orthorhombic La<sub>2</sub>GeSi (Amm2) was studied in PET-OMAD-S (machine-learned potential), where its isotropic shear modulus μ (Hill approximation) equals 22.32 GPa, its E<sub>VRH</sub> equals 60.24 GPa, its Hill-averaged Poisson ratio equals 0.350, its speed of sound (longitudinal, polycrystalline) equals 3.972 km s⁻¹, its v<sub>t</sub> (polycrystal) equals 1.909 km s⁻¹ and its Debye temperature from elastic wave velocities equals 216.6 K.
Within PET-OMat-S+D3(BJ) (machine-learned potential), chalcopyrite lithium indium disulfide is found to have an isotropic shear modulus μ (Hill approximation) of 16.81 GPa, an E<sub>VRH</sub> of 44.49 GPa, an elastic stiffness coefficient c<sub>11</sub> of 52.84 GPa, an elastic stiffness coefficient c<sub>12</sub> of 33.58 GPa, an elastic stiffness coefficient c<sub>13</sub> of 36.97 GPa and an elastic stiffness coefficient c<sub>33</sub> of 59.05 GPa.
Within PET-OMAD-S (machine-learned potential), tetragonal Hf<sub>3</sub>ZrZn<sub>2</sub>In<sub>2</sub> (I4mm) is found to have an isotropic shear modulus μ (Hill approximation) of 48.15 GPa, an E<sub>VRH</sub> of 125.2 GPa, a frequency of the highest optical mode at Γ in the computed cell of 205.2 cm^-1, an alloy formation enthalpy from the P4/mmm parent compounds Zr<sub>2</sub>ZnIn and Hf<sub>2</sub>ZnIn of -1.591 meV per atom, a Hill-averaged Poisson ratio of 0.300 and a speed of sound (longitudinal, polycrystalline) of 3.975 km s⁻¹.
Within SevenNet-l3i5 (machine-learned potential), tetragonal BaPdInSn<sub>2</sub> (I4mm) is found to have an isotropic shear modulus μ (Hill approximation) of 14.54 GPa, an E<sub>VRH</sub> of 40.13 GPa, an elastic stiffness coefficient c<sub>11</sub> of 69.69 GPa, an elastic stiffness coefficient c<sub>12</sub> of 40.13 GPa, an elastic stiffness coefficient c<sub>13</sub> of 51.62 GPa and an elastic stiffness coefficient c<sub>33</sub> of 85.93 GPa.
Within PBEsol, BaTa2F6 (P-31m) is found to have an isotropic shear modulus μ (Hill approximation) of 42.04 GPa, an E<sub>VRH</sub> of 110.2 GPa, an elastic stiffness coefficient c<sub>11</sub> of 172.1 GPa, an elastic stiffness coefficient c<sub>12</sub> of 79.05 GPa and an elastic stiffness coefficient c<sub>13</sub> of 60.65 GPa.
Li2InAsS4 (I-42m) was studied in PET-MAD-S 1.6 (machine-learned potential), where its isotropic shear modulus μ (Hill approximation) equals 13.49 GPa, its E<sub>VRH</sub> equals 35.28 GPa, its elastic stiffness coefficient c<sub>11</sub> equals 57.36 GPa, its elastic stiffness coefficient c<sub>12</sub> equals 30.11 GPa, its elastic stiffness coefficient c<sub>13</sub> equals 19.60 GPa and its elastic stiffness coefficient c<sub>33</sub> equals 35.18 GPa.
Within MACE-MPA-0 (machine-learned potential), triclinic CsVSSe<sub>2</sub> (P-1) is found to have an isotropic shear modulus μ (Hill approximation) of 6.06 GPa, an E<sub>VRH</sub> of 15.52 GPa, a Hill-averaged Poisson ratio of 0.280, a speed of sound (longitudinal, polycrystalline) of 2.225 km s⁻¹, a v<sub>t</sub> (polycrystal) of 1.230 km s⁻¹ and a Debye temperature from elastic wave velocities of 129.9 K.
rhombohedral Ga<sub>2</sub>Al<sub>2</sub>As<sub>3</sub>Bi (R3m) was studied in PET-OMAD-S (machine-learned potential), where its isotropic shear modulus μ (Hill approximation) equals 29.33 GPa, its E<sub>VRH</sub> equals 75.21 GPa, its elastic stiffness coefficient c<sub>11</sub> equals 99.65 GPa, its elastic stiffness coefficient c<sub>12</sub> equals 38.08 GPa, its elastic stiffness coefficient c<sub>13</sub> equals 31.79 GPa and its elastic stiffness coefficient c<sub>33</sub> equals 115.1 GPa.
Within PBEsol, monoclinic BaCa<sub>4</sub>O<sub>5</sub> (C2/m) is found to have an isotropic shear modulus μ (Hill approximation) of 60.53 GPa, an E<sub>VRH</sub> of 150.8 GPa, a Hill-averaged Poisson ratio of 0.245, a speed of sound (longitudinal, polycrystalline) of 6.559 km s⁻¹ and a v<sub>t</sub> (polycrystal) of 3.810 km s⁻¹.
Rb2Au6SiGe (R3m) was studied in PET-OMat-S (machine-learned potential), where its isotropic shear modulus μ (Hill approximation) equals 11.54 GPa, its E<sub>VRH</sub> equals 32.35 GPa, its elastic stiffness coefficient c<sub>11</sub> equals 97.81 GPa, its elastic stiffness coefficient c<sub>12</sub> equals 60.50 GPa, its elastic stiffness coefficient c<sub>13</sub> equals 37.79 GPa and its elastic stiffness coefficient c<sub>33</sub> equals 57.52 GPa.
Within SevenNet-l3i5 (machine-learned potential), cubic Nb<sub>6</sub>RhAu (Pm-3) is found to have an isotropic shear modulus μ (Hill approximation) of 44.57 GPa, an E<sub>VRH</sub> of 124.4 GPa, an elastic stiffness coefficient c<sub>11</sub> of 292.0 GPa, an elastic stiffness coefficient c<sub>12</sub> of 152.7 GPa, an elastic stiffness coefficient c<sub>44</sub> of 32.79 GPa and a Hill-averaged Poisson ratio of 0.396.
rhombohedral CdScS<sub>2</sub> (R-3m) was studied in PET-OMAD-S (machine-learned potential), where its isotropic shear modulus μ (Hill approximation) equals 30.15 GPa, its E<sub>VRH</sub> equals 77.72 GPa, its elastic stiffness coefficient c<sub>11</sub> equals 110.0 GPa, its elastic stiffness coefficient c<sub>12</sub> equals 33.69 GPa, its elastic stiffness coefficient c<sub>13</sub> equals 39.57 GPa and its elastic stiffness coefficient c<sub>33</sub> equals 107.1 GPa.